DFT results

With r²SCAN, we obtain for Al at a Σ = 13 (510)[001] symmetric tilt GB in body-centred cubic Mo (Mo-site substitution, d = 1.3 Å from the GB plane, GB area per solute 0.76 nm²) (remark: this method missed its lab check) a ΔE_seg (bulk Mo substitutional reference, negative = exothermic segregation) of -0.31 eV.